Compound	Symmetry	Method	Remark	Isotropic shear modulus μ (Hill approximation) [GPa]	Hill Young's modulus EH [GPa]	Second-order elastic constant C11 [GPa]	Second-order elastic constant C12 [GPa]	Second-order elastic constant C13 [GPa]	Second-order elastic constant C33 [GPa]
ZrSiSe	#129	PBE+D3(BJ)	doubtful	86.04	208.3	244.0	68.22	76.32	165.0
YLu2F9	P-3m1	SevenNet-l3i5 (machine-learned potential)	-	44.61	115.3	163.6	57.16	25.81	304.4